Within r2SCAN meta-GGA, a Ge3≡Ge• dangling bond near the HfO$_{2}$/Ge(001) interface (0.7 Å into the Ge from interface 2, the lower (001) face of Ge against HfO2, total charge +1, reaction: Ge-H + H in a bond of the channel → bare Ge + H2) (remark: one path at one site in one model; an end point may not be fully relaxed; may include a change elsewhere in the stack; the reactants have a lower arrangement; not checked against measurements) is found to have an energy of the initial state relative to the neutral dangling bond alone, H2 in the gas and a hole at the valence edge of Ge of 0.33 eV.
a Si dangling bond (backed by two O and one Ge) near the interface of SiO2 on Ge(001) (1.1 Å into the amorphous SiO2 from interface 2, total charge +1, reaction: Si-H + H in a bond of the channel → bare Si + H2) was studied in HSE06 hybrid DFT (remark: one path at one site in one model; the bonds that change differ from those named; this method missed its lab check), where its energy of the initial state relative to the neutral dangling bond alone, H2 in the gas and a hole at the valence edge of Ge equals -0.77 eV and its energy of the final state relative to the neutral dangling bond alone, H2 in the gas and a hole at the valence edge of Ge equals -1.19 eV.
a Ge3≡Ge• dangling bond near the GeO$_{2}$/Ge(001) interface (1.5 Å into the Ge from interface 2, total charge +1, reaction: Ge-H + H in a bond of the channel → bare Ge + H2) was studied in HISS (remark: one path at one site in one model; the reactants have a lower arrangement; not checked against measurements), where its energy of the initial state relative to the neutral dangling bond alone, H2 in the gas and a hole at the valence edge of Ge equals 0.26 eV.